Simulation summary

Boltzmann equation in r2SCAN+rVV10 predicts that WMoS4 (Pmmn) (temperature: 300) has an isotropically averaged lattice contribution to the thermal conductivity at 300 K (vdW-corrected r2SCAN) of 56.9 W/(m·K), a κ_lat along the lowest-conductivity axis (T = 300 K, BTE, r²SCAN) of 2.25 W/(m·K), a max-to-min anisotropy ratio of the phonon thermal conductivity at 300 K from r²SCAN BTE calculations of 42.50, a mean fractional phonon linewidth at T = 300 K from r²SCAN Boltzmann transport calculations of 0.19 % and a r2SCAN BTE coherent share of κ_lat at 300 K of 0.08 %.